First-principles data

compound; system; theory; remark; result
uncharged aqueous species [Ni(C4H4O6)(H2O)5]; "octahedral, triplet, ligand bound by 1 carboxyl O, protonated at alcohol O ×2; ligand, in any protonation state: L-tartrate"; B3LYP-D4/C-PCM with no outer waters; -; "d(O–H) of the most positively charged hydrogen 0.971 angstrom; zero-point energy (ZPE) 568.7 kJ mol⁻¹; nickel coordination number (CN) 6"
cubic BN; C incorporated on the B sublattice, charge -1, atom: N with 1 C at 1.48 Å and 3 B at 1.54 Å, 1.5 Å from the defect; HSE06 ΔSCF on r²SCAN geometries; such values missed their lab check; N 1s XPS chemical shift relative to the defect-free host -0.20 eV
cyclo-[CH2CH2CHCHCH] on Si-terminated Mo5Si3(110); -; RPBE//rev-vdW-DF2; the same calculation in rev-vdW-DF2 missed its lab check; E_f (vs. CH4(g), H2(g)) 5.77 eV
amorphous-phase Ta2O5; reaction Ta-O + H2O → Ta-OH + H-O of one molecule with one Ta-O bond, for one 2.06 Å Ta–O bond chosen for its low-energy transition state, attacked Ta coordinated by 5 O, leaving O by 2 Ta, Ta–O–Ta angle 139°; r²SCAN on r²SCAN+rVV10 geometries; "barely checked against measurements; a learned potential made the glass; other bonds change too; probably about 0.2 eV too low, to judge by coupled cluster on molecules; the search is unsure in glasses with a metal; the attacked bond doesn't fully break"; barrier height ΔE‡ relative to the infinitely separated molecule and glass -0.17 eV
otherwise Cl-passivated Si(001)-2×1 surface; reaction BH3(g) → BH2* + H* (dissociative adsorption) at the two atoms of one dimer (bare Si and bare Si), in-plane supercell area 2.36 nm²; HSE06-D3(BJ)//r²SCAN+rVV10; "r2SCAN+rVV10 missed its lab check on barriers; a higher saddle may lie on the way; the saddle covers only a later part of the step"; "activation barrier relative to the start of the reaction pathway 0.04 eV; saddle-point energy relative to the separated reactants -2.23 eV; E_a,rev 0.05 eV"
amorphous In-Ga oxide (In:Ga = 3:1); "O atom (of a hydroxyl; neighbours In at 2.14 Å (which has 6 O), In at 2.31 Å (6 O); H at 0.968 Å; 0.97 Å from the defect) at interstitial H (charge -1; as a hydroxyl; nearest metals In at 2.6 Å, Ga at 2.8 Å, Ga at 2.8 Å, In at 2.9 Å and Ga at 3.0 Å)"; LAK ΔSCF on r²SCAN geometries; "a learned potential made the glass; it may ionize in a larger cell; metals trap two of the electrons, and in HSE06 such forms are almost never as stable as charge +1; without the cell's charged background, about 0.2 eV higher per unit of positive charge"; O 1s binding energy relative to the average for oxygen in the defect-free film 1.22 eV
In-doped wurtzite GaN with In on 50% of cation sites; zero pressure, single Ga24In24N48 SQS realization, uniform (no nucleation or domain walls) switching through the layered hexagonal structure; r²SCAN+rVV10; -; "transition-state cell volume normalized per cation site 25.83 Å^3; transition-state c/a ratio 1.375; computed bandgap energy (at the transition state) 0.88 eV"
H-transfer step from adsorbed CH3O to the Ru(10-11) surface, CH3O* → HCHO* + H*; -; rev-vdW-DF2; not checked against measurements; ΔE of reaction with adsorbates at infinite separation -0.35 eV
gas-phase abstraction reaction of SiH3N(CH3)2 with NH2 to give SiH2N(CH3)2 and NH3; -; transition-state theory with Eckart tunneling on ωB97M-V//ωB97X-D3(BJ); -; "base-10 logarithm of the limiting high-pressure rate constant k_∞ in cm³ molecule⁻¹ s⁻¹ at 100 °C -15.1; base-10 logarithm of the limiting high-pressure rate constant k_∞ in cm³ molecule⁻¹ s⁻¹ at 200 °C -14.6; base-10 logarithm of the limiting high-pressure rate constant k_∞ in cm³ molecule⁻¹ s⁻¹ at 300 °C -14.3; base-10 logarithm of the limiting high-pressure rate constant k_∞ in cm³ molecule⁻¹ s⁻¹ at 400 °C -14.1"
C at the Σ9 (114)[1-10] symmetric tilt boundary in face-centred cubic Cu; solute in interstitial positions, 0.92 per nm² of boundary area; r²SCAN + Landauer transport; "this method missed its lab check on pure metals' clean boundaries; a lower structure may exist; may not be converged"; "solute contribution to the specific grain boundary resistance 0.111 fΩ m²; specific resistance 0.229 fΩ m²; 1 − T̄ (T̄ = mean electron transmission probability) 20.6 %; Landauer conductance per unit area 0.8987 ×10¹⁵ S/m²"
gaseous GeF(NH2); name: amidofluorogermanium; binary-encounter-Bethe (BEB) theory on Hartree-Fock orbitals with an ωB97M-V threshold; not checked against measurements; "12 eV total electron ionisation (EI) cross-section 0.268 Å²; 15 eV total electron ionisation (EI) cross-section 0.931 Å²; 20 eV total electron ionisation (EI) cross-section 2.14 Å²; 30 eV total electron ionisation (EI) cross-section 4.17 Å²; 50 eV total electron ionisation (EI) cross-section 5.92 Å²; 70 eV total electron ionisation (EI) cross-section 6.39 Å²"
short-circuited TaC(111)/Al0.67Sc0.33N(0001)/TaC(111) capacitor with a wurtzite film and C-terminated electrodes; 8 cation layers thick, ordered alloy with minority cations in zigzag chains, rock-salt TaC strained to match the film, abrupt interfaces, single domain; TASK on r²SCAN+rVV10 geometries; the same calculation in HSE06 missed its lab check; "n-type Schottky barrier with polarisation pointing away from the interface 2.25 eV; electron barrier height for polarization directed toward the interface 2.72 eV; hole SBH at the interface on the tail side of the polarization vector 1.77 eV; hole barrier Φ_h at the interface with positive bound polarization charge 1.30 eV"